{"formula": "interstitial hydrogen near the interface between amorphous Al2O3 and bixbyite In2O3(001)", "case": "4.9 Å into the amorphous Al2O3 from interface 2, bonded to 1 O at charge +1, bonded to 2 Al at charge -1", "xc": "HSE06", "remark": "one site in one model; this method missed its lab check", "isotropic 1H hyperfine parameter at the most spin-polarized atom in charge state 0 [MHz]": 1393.2}